DFT results

- Cd<sub>2</sub>ZnSeSTe (Imm2, orthorhombic): r2SCAN+rVV10 (remark: doubtful: it includes the strain energy of another functional's geometry) excess enthalpy over a mechanical mixture of I-4m2 Cd<sub>2</sub>ZnS<sub>2</sub>Te and I-4m2 Cd<sub>2</sub>ZnSe<sub>2</sub>Te 3.198 meV per atom